Simulation summary

crystal	space group	system	method	remark	300 K emission peak width (FWHM) for capture of a VBM hole by the -1 charge state [eV]
trigonal Li4P2S6	P-3m1, No. 164	P-site vacancy, site 2d at 1/3 2/3 0.82	r2SCAN with HSE06 band edges	further charges may be stable	0.51